{"formula": "hexagonal RuY8", "sg": "P-62m, No. 189", "case": "neutral interstitial B, Y-rich limit, 27-atom supercell", "xc": "SCAN+rVV10", "remark": "doubtful: it includes the strain energy of another functional's geometry", "defect formation enthalpy ΔHf [eV]": 0.14}
{"formula": "zinc-blende InSb", "xc": "r2SCAN meta-GGA", "cell length a [Å]": 6.557, "experiment": "a = 6.479 Å (zincblende)"}